DFT results

- calcium zinc tin nitride (CaZnSnN₂) (No. 14): r²SCAN volume 15 Å^3/atom